* ordered Mg0.625Zn0.375Se (R3m): DFT (PBEsol) density 5.048 g/cm³, mean distance to the nearest neighbour 2.681 Å, lattice constant a 3.808 Å, lattice constant c 74.59 Å, mean distance from the Se site to its 6 nearest neighbours 2.693 Å